Computed values

compound; space group; functional; E_form [eV per atom]
K5AuO2Te; P4/mmm; DFT-PBEsol; -1.1
CsK2Co3Se6; C2/m; DFT-PBEsol; -0.6
Cs2NaAlF6; Fm-3m; MS0; -3.2
Al4Se3Po2; C2/m; DFT (r2SCAN); -0.4